## SrMgIn2 (Fm-3m)
MACE-MPA-0 (machine-learned potential) results
lowest optical phonon at the zone centre (negative if imaginary): 72.29 cm⁻¹

## PbSnS2 (C2/m)
PET-OMat-S (machine-learned potential) results
remark: without LO-TO splitting
highest zone-center phonon: 223 cm-1

## tetragonal SnTiO3
DFT (r2SCAN) results
lattice constant a: 3.812 Å
lattice constant c: 4.548 Å
density: 5.391 g/cm³
mean distance to the nearest neighbour: 1.954 Å
mean distance from Sn to its 8 nearest neighbours: 2.593 Å

## tetragonal ScHfZr2 (#123)
PET-OMat-S (machine-learned potential) results
formation energy: 0.1 eV/atom

## triclinic Ge3Se4O2 (#1), -1.2% biaxial strain in the (010) plane
DFT (PBEsol) results
calculated band gap: 1.3 eV

## trigonal Ga4N3As (#156), -1.5% uniaxial strain along [1-100]
r²SCAN+SOC results
volume: 14 Å³/atom

## tetragonal MgRh2NiC (#123), -0.8% biaxial strain in the (110) plane
WC results
calculated band gap: 0.0 eV

## monoclinic YInF4 (#15)
DFT (r2SCAN) results
mean electronic relative permittivity: 2.837
long-wavelength refractive index (mean over directions): 1.684